Calculated properties

Crystal	Symmetry	Case	Method	Remark	Bond length H-As (at the defect, 64-site cell, one k-point) [Å]	Bond length H-B (the shortest at the defect, 64-site cell, one k-point) [Å]
cubic BAs	F4̄3m	interstitial hydrogen adjacent to interstitial hydrogen, charge 0, C3v symmetry	PBEsol at r2SCAN's lattice	the cell may be too small	1.533	1.206